Calculated properties

formula & symmetry & functional & result \\
\hline
Cl$_{6}$FrIr & R-3m, no. 166 & r2SCAN+rVV10 & real part of the dielectric constant at a wavelength of 633 nm 1.6; imaginary permittivity ε″ at 633 nm 0.95 \\
Ni$_{2}$Sc$_{2}$Zn & C2/c, no. 15 & DFT-r2SCAN & electric field gradient V$_{zz}$ at Sc 2.00 ×10²¹ V/m²; η$_{Q}$(Sc) 0.43; magnitude of C$_{Q}$(Sc) 10.7 MHz; maximum scandium nuclear quadrupole resonance (NQR) frequency 2.24 MHz; electric field gradient V$_{zz}$ at Ni 4.72 ×10²¹ V/m²; η$_{Q}$(Ni) 0.35 \\
C$_{4}$H$_{8}$AgNO$_{4}$S$_{2}$ & P2$_{1}$/c, no. 14 & r2SCAN+rVV10 & electron band mass 25.00 mₑ \\
Ba$_{2}$SbSe$_{5}$Sn & Cmc2$_{1}$, no. 36 & r2SCAN+rVV10 & calculated density 5.52 g/cc \\